r²SCAN+rVV10 run on a-SiO₂ (4.1 OH/nm²), band of the bend of OH bonded to Si (mixed with the Si-O stretch of OH bonded to Si; the lower in wavenumber of 2 such; one mode per cell) at the reacting site before the step O-H* + O-SiH3* → (O)2SiH2* + H2 (earlier: SiH3(NiPr2) binds at O-H and loses NiPr2 as HNiPr2), in-plane cell area of 1.5 nm² (remark: such values missed their lab check in r2SCAN+rVV10; one small patch, and a learned potential made the glass) finished: ω_harm = 987 cm^-1